First-principles data

Nb3AlC in Cmcm was studied in DFT-r2SCAN, where its crystallographic density Dx equals 7.01 g cm⁻³, its formation energy ΔEcp relative to the most competing phases equals 5 meV per atom, its cohesion energy equals 6.62 eV per atom and its D(EF) equals 0.41 per eV per atom.

Within r2SCAN+rVV10, Mo2Te3Se in P3m1 is found to have an E_f of -0.40 eV per atom.

Within AFQMC on the volume (with the RPA's size correction), scheelite-type BaWO4 in I41/a is found to have an AFQMC atomic volume of 16.54 A^3/atom and an auxiliary-field quantum Monte Carlo correction to the volume of -1.7 %.

rhombohedral Ti₃PtN in R3̄c was studied in DFT-r2SCAN, where its total magnetic moment per atom equals 0.00 Bohr magnetons per atom.